Simulation summary

Task: estimate the HSE06 result for CsClF2 (P63/mmc).
Answer: net magnetization 0.00 μB per atom

Task: estimate the r2SCAN+rVV10 result for chalcopyrite AgInS₂.
Answer: net magnetization 0.00 μB per atom

Task: estimate the PBEsol result for Sc₃Ti₂Sb₃ (P6₃/mcm, no. 193).
Answer: net magnetization 0.00 μB per atom

Task: estimate the r2SCAN result for Dy₂Cu₂As (P6₃/mmc, no. 194) (remark: 4f moments left out).
Answer: net magnetization 0.00 μB per atom

Q: What does vdW-DF-cx give for Na4InBr5 (I4/m)?
A: The net magnetization is 0.00 μB per atom.

Q: What does r2SCAN give for LiReO4 (P-421m)?
A: The net magnetization is 0.00 μB per atom.

Q: What does r2SCAN+rVV10 give for CsAlCl₄ (Pnma, no. 62)?
A: The net magnetization is 0.00 μB per atom.

Task: estimate the r2SCAN+rVV10 result for Bi2TaNbO8 (C2).
Answer: net magnetization 0.00 μB per atom

Q: What does r2SCAN+rVV10 give for EuSnCl₄ (P4/mmm, no. 123) (remark: the magnetic order is undecided)?
A: The net magnetization is 1.17 μB per atom.

Task: estimate the r2SCAN result for Sc₂B₂N (R3̄m, no. 166).
Answer: net magnetization 0.00 μB per atom

Q: What does r2SCAN+rVV10 give for cubic Mg₂Ge?
A: The net magnetization is 0.00 μB per atom.

Task: estimate the r2SCAN result for CaMgAl (P-62m).
Answer: net magnetization 0.00 μB per atom